DFT results

[DFT (r2SCAN)] SrRh4In2Ge4 (I-42m): modulus of rigidity (G) = 67.1 GPa, Young's modulus of elasticity = 171 GPa, lateral contraction ratio ν = 0.27, density = 8.09 g/cm^3, bulk modulus = 125 GPa, universal anisotropy index A^U = 0.20
[DFT (r2SCAN)] V6MoMn (P4/mmm): modulus of rigidity (G) = 35.5 GPa, Young's modulus of elasticity = 98.6 GPa, lateral contraction ratio ν = 0.39, density = 7.12 g/cm^3, bulk modulus = 147 GPa, universal anisotropy index A^U = 5.1
[DFT (r2SCAN)] Ca3Al2As4 (C2/c): modulus of rigidity (G) = 34.3 GPa, Young's modulus of elasticity = 85.1 GPa, lateral contraction ratio ν = 0.24, density = 3.61 g/cm^3, bulk modulus = 53.7 GPa, universal anisotropy index A^U = 0.35 [experiment: density 3.71 g/cm³ (X-ray density, X-ray diffraction)]
[DFT (r2SCAN)] La4Co2Zn3 (P2/m): modulus of rigidity (G) = 22.1 GPa, Young's modulus of elasticity = 57.7 GPa, lateral contraction ratio ν = 0.30, density = 6.81 g/cm^3, bulk modulus = 48.2 GPa, universal anisotropy index A^U = 0.35
[DFT (r2SCAN)] Zr4Mn2In5 (P2/m): modulus of rigidity (G) = 52.5 GPa, Young's modulus of elasticity = 131 GPa, lateral contraction ratio ν = 0.25, density = 7.48 g/cm^3, bulk modulus = 86.7 GPa, universal anisotropy index A^U = 0.33
[DFT (r2SCAN)] CaRu2C2 (I4/mmm): modulus of rigidity (G) = 52.7 GPa, Young's modulus of elasticity = 137 GPa, lateral contraction ratio ν = 0.30, density = 6.21 g/cm^3, bulk modulus = 105 GPa, universal anisotropy index A^U = 5.9
[DFT (r2SCAN)] La2CoPt3Si4 (P-4m2): modulus of rigidity (G) = 68.4 GPa, Young's modulus of elasticity = 177 GPa, lateral contraction ratio ν = 0.29, density = 9.61 g/cm^3, bulk modulus = 143 GPa, universal anisotropy index A^U = 0.32
[r²SCAN+rVV10] C4H10K2O12P4Zn2 (P-1): modulus of rigidity (G) = 21.4 GPa, Young's modulus of elasticity = 54.2 GPa, lateral contraction ratio ν = 0.27, density = 2.61 g/cm^3, bulk modulus = 38.9 GPa, universal anisotropy index A^U = 0.43